DFT results

Crystal & Case & Theory & Remark & Result \\
\hline
a-InGaZnO4 & Zn atom (bonded to 4 O at 1.92 to 2.08 Å), defect-free quenched configuration #3 & r2SCAN with semicore states & such values missed their lab check; a learned potential made the glass & quadrupole coupling C_Q of ⁶⁷Zn 25.2 MHz \\
amorphous multicomponent oxide with In, Ga and Zn cations in a mole ratio of 2:2:1 & Zn atom (bonded to 4 O at 1.95 to 2.01 Å), defect-free quenched configuration #7 & r2SCAN with semicore states & such values missed their lab check; a learned potential made the glass; the sign means little, as η is near 1 & quadrupole coupling C_Q of ⁶⁷Zn -13.6 MHz \\
amorphous In-Ga-Zn oxide (In:Ga:Zn = 1:1:4) & Zn atom (bonded to 4 O; 3.03 Å from the defect) (the lower in coupling of 2 such) at interstitial H (charge -1; as H on metal; nearest metals Ga at 1.6 Å, Zn at 2.6 Å, Zn at 2.9 Å, Zn at 3.0 Å and Zn at 3.0 Å) & r²SCAN & such values missed their lab check; a learned potential made the glass; usually not the lowest form at this charge & quadrupole coupling C_Q of ⁶⁷Zn -18.3 MHz; field-gradient asymmetry η 0.33 \\
amorphous In-Ga-Zn oxide (In:Ga:Zn = 3:1:1) & Zn atom (bonded to 5 O; 2.81 Å from the defect) at interstitial H (charge +1; as a hydroxyl; nearest metals In at 2.4 Å, In at 2.8 Å, Zn at 2.8 Å, In at 2.8 Å and In at 2.9 Å) & LAK on r2SCAN geometries & such values missed their lab check; a learned potential made the glass & quadrupole coupling C_Q of ⁶⁷Zn 26.0 MHz \\
amorphous In-Ga-Zn oxide (In:Ga:Zn = 2:1:1) & Zn atom (bonded to 4 O; 2.76 Å from the defect) at an O vacancy (charge 0; the missing O was bonded to 1 Ga and 2 Zn; nearest metals Ga at 1.6 Å, Zn at 1.6 Å, Zn at 2.8 Å, Zn at 3.0 Å and Zn at 3.3 Å) & HSE06 on r2SCAN geometries & such values missed their lab check; a learned potential made the glass & quadrupole coupling C_Q of ⁶⁷Zn 20.3 MHz \\
amorphous In-Zn-O with In:Zn = 1:3 & Zn atom (bonded to 3 O; to 4 O without the defect; 2.63 Å from the defect) at an O vacancy (charge +2; the missing O was bonded to 4 Zn; nearest metals Zn at 2.4 Å, Zn at 2.5 Å, Zn at 2.6 Å, Zn at 2.6 Å and Zn at 3.3 Å) & r²SCAN & such values missed their lab check; a learned potential made the glass; includes a lasting rearrangement of the glass & quadrupole coupling C_Q of ⁶⁷Zn 50.6 MHz; field-gradient asymmetry η 0.25 \\
amorphous multicomponent oxide with In, Ga and Zn cations in a mole ratio of 5:1:6 & Zn atom (bonded to 4 O; 3.76 Å from the defect) at interstitial H (charge -1; as H on metal; nearest metals Zn at 1.7 Å, Zn at 1.7 Å, Ga at 2.8 Å, Zn at 3.0 Å and In at 3.1 Å) & r²SCAN & such values missed their lab check; a learned potential made the glass; usually not the lowest form at this charge & quadrupole coupling C_Q of ⁶⁷Zn 25.3 MHz; field-gradient asymmetry η 0.66 \\
amorphous multicomponent oxide with In, Ga and Zn cations in a mole ratio of 1:3:2 & Zn atom (bonded to 4 O; 3.96 Å from the defect) at an O vacancy holding one H (charge +1; as H on metal; the missing O was bonded to 3 Ga and 1 Zn; nearest metals Ga at 1.8 Å, Ga at 2.2 Å, Ga at 2.3 Å, Zn at 2.3 Å and Ga at 2.9 Å) & HSE06 on r2SCAN geometries & such values missed their lab check; a learned potential made the glass & quadrupole coupling C_Q of ⁶⁷Zn 23.4 MHz \\
amorphous Ga-Zn-O with Ga:Zn = 1:1 & Zn atom (bonded to 4 O; 3.30 Å from the defect) at interstitial H (charge -1; as H on metal; nearest metals Ga at 1.6 Å, Ga at 2.2 Å, Ga at 3.0 Å, Zn at 3.1 Å and Zn at 3.3 Å) & HSE06 on r2SCAN geometries & such values missed their lab check; a learned potential made the glass; usually not the lowest form at this charge; the sign means little, as η is near 1 & quadrupole coupling C_Q of ⁶⁷Zn -19.7 MHz \\
amorphous In-Zn-O with In:Zn = 1:1 & Zn atom (bonded to 4 O at 1.92 to 2.04 Å), defect-free quenched configuration #2 & HSE06 on r2SCAN geometries & such values missed their lab check; a learned potential made the glass & quadrupole coupling C_Q of ⁶⁷Zn 21.8 MHz \\
amorphous In-Ga-Zn oxide (In:Ga:Zn = 4:2:3) & Zn atom (bonded to 4 O at 1.93 to 2.05 Å), defect-free, quenched sample 1 & LAK on r2SCAN geometries & such values missed their lab check; a learned potential made the glass & quadrupole coupling C_Q of ⁶⁷Zn -17.7 MHz \\
amorphous In-Ga-Zn oxide (In:Ga:Zn = 1:3:6) & Zn atom (bonded to 5 O at 1.97 to 2.47 Å), defect-free, quenched sample 1 & r2SCAN with semicore states & such values missed their lab check; a learned potential made the glass & quadrupole coupling C_Q of ⁶⁷Zn -22.3 MHz \\
amorphous In-Zn-O with In:Zn = 1:5 & Zn atom (bonded to 4 O; 2.82 Å from the defect) at an O vacancy (charge 0; the missing O was bonded to 4 Zn; nearest metals Zn at 1.7 Å, Zn at 1.9 Å, Zn at 2.1 Å, Zn at 2.8 Å and Zn at 2.9 Å) & HSE06 on r2SCAN geometries & such values missed their lab check; a learned potential made the glass; it may ionize in a larger cell & quadrupole coupling C_Q of ⁶⁷Zn 32.3 MHz \\
amorphous Ga-Zn-O with Ga:Zn = 2:1 & Zn atom (bonded to 4 O at 1.93 to 2.05 Å), defect-free quenched configuration #1 & LAK on r2SCAN geometries & such values missed their lab check; a learned potential made the glass & quadrupole coupling C_Q of ⁶⁷Zn -25.5 MHz \\
amorphous Ga-Zn-O with Ga:Zn = 5:1 & Zn atom (bonded to 4 O; to 5 O without the defect; 3.94 Å from the defect) at an O vacancy (charge 0; the missing O was bonded to 3 Ga; nearest metals Ga at 1.5 Å, Ga at 1.6 Å, Ga at 2.2 Å, Ga at 3.4 Å and Ga at 3.7 Å) & HSE06 on r2SCAN geometries & such values missed their lab check; a learned potential made the glass & quadrupole coupling C_Q of ⁶⁷Zn 15.7 MHz \\
amorphous multicomponent oxide with In, Ga and Zn cations in a mole ratio of 1:1:2 & Zn atom (bonded to 4 O; 2.59 Å from the defect) at interstitial H (charge +1; as a hydroxyl; nearest metals Ga at 2.5 Å, Zn at 2.6 Å, Zn at 2.6 Å, Ga at 2.7 Å and In at 2.7 Å) & HSE06 on r2SCAN geometries & such values missed their lab check; a learned potential made the glass; the sign means little, as η is near 1 & quadrupole coupling C_Q of ⁶⁷Zn -15.8 MHz \\
amorphous In-Zn-O with In:Zn = 1:2 & Zn atom (bonded to 5 O at 2.01 to 2.33 Å), defect-free quenched configuration #1 & r²SCAN & such values missed their lab check; a learned potential made the glass & quadrupole coupling C_Q of ⁶⁷Zn -15.5 MHz; field-gradient asymmetry η 0.59 \\
amorphous Ga-Zn-O with Ga:Zn = 1:5 & Zn atom (bonded to 4 O at 1.91 to 2.05 Å) (the higher in coupling of 2 such), defect-free quenched configuration #2 & r2SCAN with semicore states & such values missed their lab check; a learned potential made the glass & quadrupole coupling C_Q of ⁶⁷Zn 16.9 MHz \\
amorphous multicomponent oxide with In, Ga and Zn cations in a mole ratio of 3:1:2 & Zn atom (bonded to 5 O; to 3 O without the defect; 3.79 Å from the defect) at interstitial H (charge +1; as a hydroxyl; nearest metals Zn at 2.4 Å, In at 2.7 Å, In at 2.7 Å, In at 2.7 Å and Ga at 3.4 Å) & LAK on r2SCAN geometries & such values missed their lab check; a learned potential made the glass & quadrupole coupling C_Q of ⁶⁷Zn -39.0 MHz \\
amorphous multicomponent oxide with In, Ga and Zn cations in a mole ratio of 5:1:3 & Zn atom (bonded to 4 O; 3.51 Å from the defect) at an O vacancy holding one H (charge -1; as H on metal; the missing O was bonded to 2 In, 1 Ga and 1 Zn; nearest metals In at 1.8 Å, In at 1.9 Å, In at 2.7 Å, In at 3.3 Å and Ga at 3.6 Å) & HSE06 on r2SCAN geometries & such values missed their lab check; a learned potential made the glass; it may ionize in a larger cell; metals trap two of the electrons, and in HSE06 such forms are almost never as stable as charge +1 & quadrupole coupling C_Q of ⁶⁷Zn 11.8 MHz \\